amorphous InGaZnO4 of low density (5.24 g/cm³), O atom (bonded to 1 In, 1 Ga and 1 Zn at 1.86 to 2.10 Å), defect-free, quenched sample 5 by LAK on r2SCAN geometries (remark: such values missed their lab check; a learned potential made the glass) => NQCC C_Q for ¹⁷O 5.43 MHz